Calculated properties

Within SCAN, Ti2Co4GeAl (space group P4/mmm) is found to have a magnetic moment per atom of 0.38 μB/atom.